An In atom (neighbours O at 2.10, 2.12, 2.15, 2.18 and 2.22 Å; nearest metal In at 3.20 Å; 3.93 Å from the defect) at an O vacancy (charge +1; the missing O was bonded to 3 In; nearest metals In at 2.1 Å, In at 2.5 Å, In at 2.6 Å, In at 3.1 Å and In at 3.3 Å) in amorphous In-Zn-O with In:Zn = 5:1 was studied in HSE06 on r²SCAN geometries (remark: a learned potential made the glass; it may ionize in a larger cell; this form is never the stable one in HSE06), where its Ns↑ − Ns↓ in the atom's PAW sphere equals 0.005 electrons, its p component of the local spin magnetization in the PAW sphere equals 0.000 electrons and its on-site d spin population (PAW sphere) equals 0.000 electrons.